According to SevenNet-0 (machine-learned potential), Nb2Se5 [No. 139] (remark: without LO-TO splitting) has a highest zone-center phonon frequency of 311 cm-1.

According to rigid-ion Morse (force field), Ba2ZrTiO6 [No. 99] (ε_biax = -2% in the (110) plane) (remark: doubtful; without LO-TO splitting) has a highest zone-center phonon frequency of 978 cm-1.

According to EAM (force field), Fe3PdPt3Ni5 [No. 47] (remark: doubtful: it relaxed to a cell whose proportions differ from the given one's by over 8%; without LO-TO splitting) has a highest zone-center phonon frequency of 297 cm-1.

According to GGA-PBEsol, Hf2As2S [P-3m1] (remark: without LO-TO splitting) has a highest zone-center phonon frequency of 290 cm-1.

According to r²SCAN, In2GaP2Sb [No. 44] (at the lattice parameters of In2GaAs2Sb) (remark: without LO-TO splitting) has a highest zone-center phonon frequency of 311 cm-1.

According to PET-OMat-S (machine-learned potential), K2MgZnH6 [Fm-3m] (remark: without LO-TO splitting) has a highest zone-center phonon frequency of 1294 cm-1.

At the BLYP level, cubic RbCdF3 [Pm-3m] (on the lattice of KCdF3) (remark: without LO-TO splitting) shows a highest zone-center phonon frequency of 408 cm-1.

At the MACE-MPA-0 (machine-learned potential) level, Ba2PbZr3O9 [No. 123] (remark: without LO-TO splitting) shows a highest zone-center phonon frequency of 743 cm-1.